Computed values

As replacing In in zinc-blende indium phosphide (defect charge +1, spin moment 1 μB, 1×10²⁰ defects per cm³, 300 K, BTE-RTA, phonon-electron scattering not included) was studied in PBEsol (partly with r2SCAN force constants) + T-matrix and Boltzmann transport (remark: the same calculation in r2SCAN missed its lab check on dopants that give free carriers; the defect's scattering is probably a little low; leaves out scattering by the defect's spin or reorientation; from a small supercell, whose images affect the defect strongly), where its phonon frequency at 50% thermal conductivity accumulation equals 0.99 THz and its mean free path below which phonons carry 50% of the heat equals 300 nm. Within rev-vdW-DF2, the reaction Ni(EtCp)2* → Ni(EtCp)* + (EtCp)* on Al-terminated Ni2Al3(10-11) (remark: this method puts whole depositions too far uphill) is found to have an energy change of the surface reaction, each species adsorbed on its own of -3.23 eV. Within BEEF-vdW on rev-vdW-DF2 geometries, an ordered monolayer of the phosphonic acid C12H27O3P (R-PO(OH)2 → RPO3H* + H*, R = dodecyl, H* on a surface anion) on bare tetragonal SrTiO3(001), SrO-ended (2.2 molecules per nm², 2 per cell) (remark: not checked against measurements; protons moved, so the layer isn't quite the equation's product; includes a rearrangement of the surface) is found to have a ΔE_rxn per molecule (vs uncoated surface + gas, negative if favourable) of -3.94 eV. one Cs atom on substrate-free monolayer 1H-MoSe2 with an isolated O_Se point defect in the top Se sublayer was studied in rev-vdW-DF2 on r2SCAN+rVV10 geometries (remark: not checked against measurements), where its ΔE‡ for downward passage through the sheet, relative to the landing site on the upper face equals 9.92 eV and its through-layer migration barrier for an atom landing on the lower face, relative to its landing site equals 9.31 eV. Within ωB97M-V/SMD//B3LYP-D4, the aqueous-phase reaction of Si(OH)3-OH with water that breaks the Si–O bond (associative reaction in pure water with 2 more waters included explicitly) (remark: this method missed its lab check; in ωB97M-V/SMD it lies below a neighboring minimum, so is no barrier from that side) is found to have a Gibbs free energy of the first transition state (Si-O bond formation and 2 H transfers) relative to the separated reactants at 25 °C of 95.8 kJ mol⁻¹ and a ΔG_TS2 (Si-O breaking + 2 H transfers, T = 25 °C, relative to the free reactants) of 96.4 kJ mol⁻¹. Within r2SCAN+rVV10, (Bi, Sc) co-substituted perovskite SrTiO3 (2 Bi on Sr sites and 2 Sc on Ti sites per 8 formula units) (single SQS, fully relaxed, space group Cc, pseudocubic a ≤ b ≤ c) (remark: not checked against measurements; omits the quantum motion that keeps real SrTiO3 non-polar; includes local shifts around the defects) is found to have a polar displacement parallel to a averaged over titanium sites of 0.067 angstrom, a mean polar displacement Δ_Ti along b of 0.094 angstrom and a polar displacement parallel to c averaged over titanium sites of 0.094 angstrom. a near-interface Ga dangling bond backed by three N, SiO2 on the polar faces of Al0.25Ga0.75N (0.6 Å into the Al0.25Ga0.75N from interface 1, the metal face, (0001), of Al0.25Ga0.75N against SiO2, total charge 0, reaction: among the atoms of Ga• + NH3, a step that breaks N-H and forms Ga-H) was studied in HSE (remark: one path at one site in one model; a more direct path may be much lower; not checked against measurements), where its ETS − EIS equals 1.48 eV and its reverse barrier equals 0.05 eV. a vacancy of O at the 180° domain wall on (010) in polar orthorhombic (Pca21) HfO2 (with the tetragonal pattern kept and the polar layers in register, charge +1, defect at (0.25, 0.25, 0.25) of the non-polar parent's cell, 4-fold O site, one defect per 53 Å² of wall, wall moving with oxygen staying in its cation tetrahedron) was studied in r2SCAN+rVV10 (remark: not checked against measurements; uncorrected for its images' field, which can attract the wall), where its activation energy for the domain wall to step through the defect (easier direction) equals 0.052 eV, its activation energy for the domain wall to step through the defect (harder direction) equals 0.430 eV, its maximum cumulative energy rise as the domain wall passes the defect, easier direction equals 0.741 eV and its overall energy barrier for the domain wall to pass the defect, harder direction equals 0.741 eV. Within r²SCAN, an O atom (bonded to 1 In, 1 Ga and 2 Zn at 1.83 to 2.53 Å) in amorphous In-Ga-Zn oxide (In:Ga:Zn = 1:3:6) (defect-free, quenched sample 5) (remark: such values missed their lab check; a learned potential made the glass) is found to have an electric quadrupole coupling constant C_Q of the O-17 nucleus of 4.81 MHz and an asymmetry parameter η of the electric field gradient tensor of 0.57. Within r²SCAN, the 10 O atoms (those within 4 Å of the defect) at an O vacancy holding one H (charge +1; as H on metal; the missing O was bonded to 1 In and 3 Zn; nearest metals Zn at 1.8 Å, In at 2.1 Å, Zn at 2.5 Å, Zn at 2.6 Å and Zn at 2.9 Å) in amorphous oxide of In and Zn in the atomic ratio 1:3 (remark: not checked against measurements; a learned potential made the glass; without the cell's charged background, about 0.2 eV higher per unit of positive charge) is found to have a site-averaged initial-state O 1s CLBE shift relative to the same sites without the defect of 0.11 eV. Within HISS, an unsaturated bond on a Ga atom bonded to three N atoms, close to the interface of Si3N4 on GaN(1-100) (d = 0.6 Å into GaN, interface 1, EF at VBM of GaN, referenced to H2 molecules) (remark: one site in one model; not checked against measurements) is found to have a defect formation energy at charge +1, measured from the H-passivated configuration of the site of -2.59 eV, a defect formation energy at charge 0, measured from the H-passivated configuration of the site of 0.89 eV and a defect formation energy at charge -1, measured from the H-passivated configuration of the site of 5.08 eV. the elementary step CH3N(CH2)CHCH* → CH3N(CH)CHCH* + H* at the Co/Si-terminated (110) surface of CoSi2 was studied in harmonic transition-state theory on rev-vdW-DF2 (remark: this method missed its lab check on barriers), where its log10(kf/s⁻¹) at 200 °C equals 9.3, its log10(kf/s⁻¹) at 300 °C equals 10.2, its log10(kf/s⁻¹) at 400 °C equals 10.8 and its log10 of the backward rate constant in site⁻¹ s⁻¹ at 300 °C and unit coverages equals 8.9. Cleavage through a sheet of Al on Ir sites in the (111) plane of Ir (space group Fm-3m) (3.91 Al per nm² or 1 per 4 primitive cells of the plane, neutral cell, cut between atomic planes 2.22 Å apart) was studied in r²SCAN, where its traction at a rigid opening displacement of 0.25 Å equals 35.6 GPa, its traction at a rigid opening displacement of 0.45 Å equals 41.4 GPa, its traction at a rigid opening displacement of 0.65 Å equals 38.4 GPa, its traction at a rigid opening displacement of 0.9 Å equals 30.4 GPa, its traction at a rigid opening displacement of 1.4 Å equals 15.5 GPa and its traction at a rigid opening displacement of 2.2 Å equals 4.48 GPa. The band of the skeletal bend at CH bonded to two C and Ru (the 3rd highest in wavenumber of 3 such; 3 modes per cell) at the reacting site after the step RuCp2 → Ru(C5H5)* + C5H5* on bare Ru(0001) (1.0 nm² cell) was studied in rev-vdW-DF2 (remark: not checked against measurements; the product may have lower forms), where its IIR per cell (E ⊥ surface) equals 0.1 km/mol. The reaction Sc* + 3 F* + 3 CH3COOH(g) → Sc vacancy + Sc(CH3COO)3(g) + 3 HF(g) at a top Sc atom (originally bonded to 5 F) on fivefold-coordinated site on ScF3(100) (1.62 nm² supercell) was studied in ωB97M-V//r2SCAN+rVV10 (remark: r2SCAN+rVV10 missed its lab check on which materials etch; includes a rearrangement of the surface; the vacancy's form may be peculiar to r2SCAN+rVV10), where its energy change of the overall reaction per etched atom equals 4.83 eV. The reaction AsH2* + H* → AsH* + H2(g) (elimination from an adsorbed fragment; the group's H leaves with the other site's H) at two bonded surface atoms (Ge-AsH2 and Ge-H) on otherwise hydrogen-terminated Ge(110) surface (1.36 nm² supercell) was studied in rev-vdW-DF2//r2SCAN+rVV10 (remark: not checked against measurements), where its reaction energy to separated products at the most favorable site found equals 1.15 eV. Within ωB97X-D3(BJ), the transition state of the gas-phase protolysis Sc(Me-amd)3 + CH3OH → Sc(Me-amd)2(CH3O) + HMe-amd (singlet path; HMe-amd: N,N'-dimethylacetamidine, Me-amd: N,N'-dimethylacetamidinate) is found to have a Sc···N separation in the bond undergoing cleavage of 2.19 angstrom, a Sc–N Mayer BO (bond being broken) of 0.61, a H···O separation in the bond undergoing cleavage of 1.08 angstrom, a H–O Mayer BO (bond being broken) of 0.71, a length of the forming Sc–O bond of 2.20 angstrom and a Mayer bond order between the bond-forming Sc and O atoms of 0.45. Li replacing vanadium in V2N (divanadium nitride) (space group P-31m) was studied in RPBE on r2SCAN geometries (remark: not checked against measurements), where its defect formation energy of dissolved Li, chemical potentials fixed by bulk Li and bulk V equals 1.11 eV. Within r2SCAN molecular dynamics, a primary O recoil in InGaZnO4 (IGZO) (layered Ga/Zn-ordered structure (b < a < c), PKA bonded to 2 Ga and 2 Zn, 182-atom supercell at 0 K, recoil along [1 -0.3 -0.75], 42° from aiming at a bonded neighbour, passing 0.3 Å from the O atom 2.6 Å ahead, one trajectory after a 24.8 eV recoil) (remark: may be off, as a trajectory didn't conserve energy well) is found to have a recoil atom kinetic energy after 311.69 fs of 0.03 eV and a recoil atom kinetic energy after 469.18 fs of 0.01 eV. Substitutional Y on the Ga site at a pure-screw threading dislocation (b = c) in GaN (gallium nitride) (space group P6_3mc) ([0001] Burgers vector, [0001] line, energetically preferred core among those found, defect–defect distance along the line 10.4 Å) was studied in HSE06 on r2SCAN geometries (remark: not checked against measurements), where its thermodynamically stable defect charge state at the core, midgap Fermi level equals 0.00 e, its thermodynamically stable defect charge state in bulk, midgap Fermi level equals 0.00 e, its core-site defect level (+1/0) above bulk Ev equals 1.42 eV and its core-site defect level (0/-2) above bulk Ev equals 2.93 eV. Within r²SCAN, an In atom (bonded to 5 O; to 6 O without the defect; 2.84 Å from the defect) at an O vacancy holding one H (charge -1; as H on metal; the missing O was bonded to 2 In and 2 Zn; nearest metals Zn at 1.7 Å, Zn at 1.9 Å, In at 2.4 Å, Zn at 2.5 Å and Ga at 3.2 Å) in amorphous In-Ga-Zn oxide (In:Ga:Zn = 3:1:1) (remark: not checked against measurements; a learned potential made the glass; it may ionize in a larger cell; metals trap two of the electrons, and in HSE06 such forms are almost never as stable as charge +1; includes a lasting rearrangement of the glass; without the cell's charged background, about 0.2 eV higher per unit of positive charge; with the core hole its sign may differ) is found to have an In 1s binding energy shift in the initial-state approximation, relative to the In mean in the pristine film of 0.27 eV and an initial-state In 1s core-level shift (CLS) from the same atom's binding energy in the pristine structure of 0.43 eV. Within PBEsol + harmonic transition-state theory on rescaled r2SCAN geometries and vibrations, I_i migration in TaN (tantalum nitride) (space group P-6m2) (I on the N site with that atom kicked out in the ground state, along the fastest diffusion direction, in the (001) plane) (remark: not checked against measurements; the small cell strains the interstitial, raising its energy; the small cell strains the saddle, raising its energy; one saddle of the network is mostly a move of host atoms, with an assumed prefactor; a lower path may have been missed; most of the impurity would be trapped at vacancies, so a measured diffusivity would be lower) is found to have a log10 diffusivity (m²/s, T = 100 °C) of -79.5, a log10 diffusivity (m²/s, T = 400 °C) of -47.1, a log10 diffusivity (m²/s, T = 800 °C) of -32.1, an effective activation energy of diffusivity, −kB d(ln D)/d(1/T), at 400 °C of 5.39 eV and a base-10 logarithm of the Arrhenius prefactor for diffusion in m²/s at 400 °C of -6.8. Within HSE, Bi replacing Ga in zinc-blende gallium arsenide (space group F-43m) (total magnetic moment 0 μB for q = +2 and 1 μB for q = +1) (remark: such barriers missed their lab check, and real ones can be far lower) is found to have a Marcus barrier for electron capture in charge state +2 of 1.52 eV, a hole capture barrier Eb (classical, CCD, initial charge state q = +1) of 0.10 eV and a hole capture barrier from Marcus theory (initial charge state +1) of 0.08 eV. A complex of F replacing O and the Hf vacancy in HfSiO4 (hafnium silicate) (space group I4_1/amd) (charge -1, atom: F with 1 Si at 1.62 Å and 1 Hf at 2.43 Å, part of the defect) was studied in r2SCAN ΔSCF (remark: such values missed their lab check, which had only other elements), where its F 1s core-level shift with respect to F_O in the +1 charge state equals -1.79 eV, its initial-state contribution to the F 1s core-level shift relative to substitutional F on the O site in charge state +1 equals -1.89 eV and its final-state contribution to the F 1s core-level shift relative to F on the O site in charge state +1 equals 0.10 eV. Within DFT-LDA, m-ZrO2 (P21/c) with 1.56% S on the anion sublattice (fully relaxed Zr32O63S supercell) (remark: not checked against measurements) is found to have a relative energy (polar Pca2_1 phase = 0) of -42.8 meV per formula unit. a Ga vacancy near the interface of pseudomorphic Al0.5Ga0.5N on GaN(0001) (4.1 Å into the Al0.5Ga0.5N from interface 1, the Ga face, (0001), of GaN against Al0.5Ga0.5N, at a site bonded to 4 N) was studied in HISS (remark: one site in one model; a metastable level in HSE06; the defect moves or rebonds away from this site; the same calculation in HSE06 missed its lab check), where its thermodynamic charge-state transition energy (+3/+2) from the valence band top of GaN equals 1.37 eV. the net deposition reaction 5 TiI4(gas) + 4 SiCl4(gas) + 18 H2(gas) = Ti5Si4(solid) + 16 HCl(gas) + 20 HI(gas) was studied in ωB97M(2) with measured sublimation enthalpies and rev-vdW-DF2's formation energy of the solid (remark: the same calculation in ωB97M-V missed its lab check), where its ΔHr at 298 K equals 25.38 eV. potassium in place of an tungsten atom in amorphous W2C (avg. over sites) was studied in RPBE on r2SCAN geometries (remark: not checked against measurements; a learned potential made the glass; some hops differ from the host atom's; only 1 site gave a value; sites were chosen for an easy hop of the host's atom), where its Eb(solute–V_W), neighbouring pair, positive for attraction equals 0.97 eV. Within rev-vdW-DF2, the sublimation Ga2(C4H11OSi)2(CH2SiMe3)4(s) → Ga2(C4H11OSi)2(CH2SiMe3)4(g) (C4H11OSi has SMILES C[Si](C)(C)C[O-], CH2SiMe3 has SMILES C[Si](C)(C)[CH2-]) (molecular crystal, space group P-1, 2 formula units per primitive cell) (remark: this method missed its lab check on differences between like compounds; probably too high, as the crystal has no thermal expansion or disorder) is found to have a sublimation entropy ΔS_sub at 298 K and 1 bar of 303 J/(mol K). V_Si near the interface of coherently strained Si on Si0.75Ge0.25(001) (7.4 Å into the Si from interface 1, at a site bonded to 4 Si, Fermi level at the VBM of Si0.75Ge0.25, against Si) was studied in HISS (remark: one site in one model; not checked against measurements), where its formation energy (q = +2) equals 4.66 eV, its formation energy (q = +1) equals 4.58 eV, its formation energy (q = 0) equals 4.86 eV, its formation energy (q = -1) equals 5.54 eV and its formation energy (q = -2) equals 6.64 eV. The Br interstitial in fluorite calcium fluoride (lowest-energy state along the hop path) was studied in DD-r2SCAN (remark: not checked against measurements), where its lowest principal value of the elastic dipole tensor for q = -1, EF = E_VBM (positive = expansive) equals 17.7 eV, its middle eigenvalue of the elastic dipole tensor, charge state -1, EF at the valence band maximum (positive for lattice expansion) equals 20.2 eV and its P_max(q = -1, EF = E_VBM), largest eigenvalue of the elastic dipole tensor (positive = expansion) equals 29.6 eV. Within LC-ωPBE-D3(BJ)/SMD//B3LYP-D4, the aqueous reaction of water with the SiGe model cluster Si(GeH3)3-OH that breaks the Si–O bond (associative reaction in pure water with 3 more waters included explicitly) (remark: this method missed its lab check) is found to have a Gibbs free energy of the reactant complex relative to the separated reactants at 25 °C of 11.1 kJ mol⁻¹, a Gibbs free energy change for forming the intermediate adduct from the separated reactants at 25 °C of 90.6 kJ mol⁻¹ and a ΔG of the product complex vs. separated reactants (25 °C) of 9.1 kJ mol⁻¹.